## gaseous V(C8H7F3NO2)3 (C8H7F3NO2 has SMILES Cc1nc(C=C([O-])C(F)(F)F)oc1C), from the crystal with space group P21/c, 4 formula units per primitive cell
r²SCAN on an unrelaxed geometry taken from a crystal results
E(S = 0) − E(S = 1): 142 kJ/mol